Calculated properties

[HSE06] monoclinic O2Zr, oxygen-site selenium, on the O site with 3 Zr neighbours at a mean 2.09 Å, net spin 0 μB at charge 0 and 1 μB at charge -1: E(0/-) - E_VBM = 5.05 eV, E_CBM - E(0/-) = 0.24 eV
[HSE06 on r²SCAN geometries] amorphous indium gallium oxide with an atomic In:Ga ratio of 2:1, O atom (bonded to 4 In; 3.95 Å from the defect) at an O vacancy (charge +2; the missing O was bonded to 4 In; nearest metals In at 2.3 Å, In at 2.3 Å, In at 2.5 Å, In at 2.7 Å and Ga at 3.8 Å) (remark: such values missed their lab check; a learned potential made the glass): ¹⁷O C_Q = -2.56 MHz
[r²SCAN+rVV10] α-cristobalite SiO2(101) surface with 4.9 single silanol groups per nm², band of the Si-O stretch of O bonded to Ru and Si (one mode per cell) at the reacting site after the step O-H* + RuCp2 → O-Ru(C5H5)* + CpH, 1.6 nm² cell (remark: such values missed their lab check in r2SCAN+rVV10; the product may have lower forms): ω_harm = 1016 cm⁻¹, harmonic frequency of the deuterated isotopologue (D replacing H) = 1014 cm⁻¹
[transition-state theory on HSE06-D3(BJ)//r²SCAN+rVV10] β-Si3N4(0001) with NH2 at 6.0 × 10¹⁴ cm⁻² and NH at 6.0 × 10¹⁴ cm⁻², reaction N-TaCl4* + N2H4 → N-TaCl3(NHNH2)* + HCl (co-reactant's ligand exchange; following N-H* + TaCl5 → N-TaCl4* + HCl; the grafted Ta is bonded to one N of the surface; one surface proton has also moved), 1.50 nm² cell (remark: r2SCAN+rVV10 missed its lab check on barriers; a higher saddle may lie on the way; other bonds change too; the products lie above the transition state): log10(r/s⁻¹) per free site from the gas at 1 Torr and 200 °C = -4.2, log10(r/s⁻¹) per free site from the gas at 1 Torr and 300 °C = -3.4, log10(r/s⁻¹) per free site from the gas at 1 Torr and 400 °C = -2.9, base-10 logarithm of the forward reaction rate constant (s⁻¹) from the adsorbed complex at 100 °C = -5.4, base-10 logarithm of the forward reaction rate constant (s⁻¹) from the adsorbed complex at 200 °C = -1.9, base-10 logarithm of the forward reaction rate constant (s⁻¹) from the adsorbed complex at 300 °C = 0.4
[r²SCAN on HSE06 geometries] gallium nitride (GaN), gallium-site potassium, charge 0, spin 1, about Cs symmetry, nucleus: Ga with 4 N at 1.94 to 2.00 Å, 4.95 Å from the atom with the most spin: ⁶⁹Ga quadrupole coupling constant = 10.6 MHz, spin density integrated over the atom's Voronoi cell = -0.001 electrons
[r2SCAN] wurtzite ZnO containing 8.33 at.% cadmium relative to total cations, (0001) film at +3% biaxial strain, one quasi-random Zn44Cd4O48 cell, single domain (remark: the same calculation in r2SCAN+rVV10 missed its lab check): out-of-plane d33,f of a substrate-clamped film = 12.20 pm/V
[HSE06] (Ca, Ge)-codoped w-GaN with Ca on 4.17% and Ge on 4.17% of cation sites, stress-free, one quasi-random Ga44Ca2Ge2N48 cell (remark: not checked against measurements): static dielectric constant in the c-plane, strain-clamped = 9.44, static k value along c at fixed strain = 10.46
[r²SCAN on HSE06 geometries] tetragonal GeO2, germanium-site gold, charge -1, spin 1, about D2h symmetry, nucleus: Au with 6 O at 2.07 to 2.08 Å, part of the defect and with the most spin: spin density integrated over the atom's Voronoi cell = 1.001 electrons